First-principles data

## Mo3MnInSnC2 (P3m1, no. 156), superlattice with a 2 + 2 repeat
PET-OMat-S (machine-learned potential) results
cell volume per atom: 14.3 Å³ per atom

## VMoGe4 (Cmmm, no. 65), superlattice with a 1 + 1 repeat
LDA results
formation energy per atom: -0.24 eV/atom

## Ga2SnBi2 (I4/mmm, no. 139)
PET-OMAD-S (machine-learned potential) results
cell volume per atom: 25.6 Å³ per atom

## Ti2Fe2Ir2AlGa (P-4m2, no. 115), superlattice with a 1 + 1 repeat
HSE06 results
formation energy per atom: -0.71 eV/atom

## CdHgSe2 (P4/mmm, no. 123), superlattice with a 3 + 3 repeat
TM results
density of states within about 0.4 eV of the Fermi energy: 0.398 states/eV per atom

## Ag2SiSSe2 (Cmc21, no. 36)
r2SCAN results
cell volume per atom: 23.3 Å³ per atom

## FeCo4ZnGa2 (P4/mmm, no. 123)
HSE06 results
remark: doubtful: it includes the strain energy of another functional's geometry
formation energy per atom: -0.13 eV/atom

## Ni2BC (Amm2, no. 38), superlattice with a 1 + 1 repeat
LDA results
density of states within about 0.4 eV of the Fermi energy: 0.470 states/eV per atom

## AuCuAgS2 (P4/mmm, no. 123), superlattice with a 1 + 1 repeat
AM05 results
density of states within about 0.4 eV of the Fermi energy: 0.213 states/eV per atom

## HfCu (P4/nmm, no. 129)
PBEsol+SOC results
remark: doubtful: it includes the strain energy of another functional's geometry
formation energy per atom: -0.16 eV/atom

## Pb2CdSe3 (Immm)
PBEsol results
cell volume per atom: 26.4 Å³ per atom

## SiGeSe2S2 (P21, no. 4), superlattice with a 2 + 2 repeat
GLLB-SC results
me*: 1.14 m0

## VCrN (P-31m, no. 162), superlattice with a 2 + 2 repeat
r2SCAN results
volumetric mass density: 6.550 g/cm^3
mean nearest-neighbour distance: 1.941 angstrom
lattice parameter a: 4.819 angstrom
cell parameter along the c axis: 8.845 angstrom
mean interatomic distance between chromium and its 3 nearest neighbouring atoms: 1.934 angstrom
mean interatomic distance between vanadium and its 3 nearest neighbouring atoms: 1.971 angstrom

## delafossite copper gallium oxide (R-3m, no. 166)
TPSS results
me*: 0.48 m0

## Hf2Zr2C (P4/mmm), 3 + 3 superlattice
PET-OMAD-S (machine-learned potential) results
formation energy per atom: -0.32 eV/atom

## Hf2Ti2In (Pmmm, no. 47), superlattice with a 1 + 1 repeat
WC results
density of states within about 0.4 eV of the Fermi energy: 1.273 states/eV per atom